* CHCHCC* → C2H2* + C2* on Al/Ir-terminated IrAl(110): harmonic transition-state theory on r2SCAN+rVV10//rev-vdW-DF2 (remark: the same calculation in rev-vdW-DF2 missed its lab check on barriers) log10 of the forward rate constant in s⁻¹ (200 °C) -1.5, log10 of the forward rate constant in s⁻¹ (300 °C) 1.0, log10 of the forward rate constant in s⁻¹ (400 °C) 2.7, log10 of the backward rate constant in s⁻¹ (300 °C, per site at unit coverages) -2.3
* single Pd adatom on clean GaN(10-10), unreacted with the surface: HSE06+D3(BJ)//r2SCAN+rVV10 (remark: the same calculation in r2SCAN+rVV10 missed its lab check) binding energy against the free atom (positive if bound) 2.52 eV
* TiSi2 (Strukturbericht C54), (131) twin boundary, Cl on Ti site, areal solute density 1/0.73 nm⁻², indices referred to a cell with a < b < c: PBEsol (remark: not checked against measurements; the solute relaxes over 1 Å off that site) segregation energy from a substitutional site in bulk TiSi2 (negative if bound) (most stable site) -1.23 eV
* substoichiometric polar Pca2_1 ZrO2 with uncompensated oxygen vacancies occupying 1.56% of the O sublattice, (111) film under 0% biaxial epitaxial strain, Zr32O63 cell: r2SCAN+rVV10 (remark: not checked against measurements) lattice constant a 5.268 Å, lattice constant b 5.062 Å, lattice constant c 5.075 Å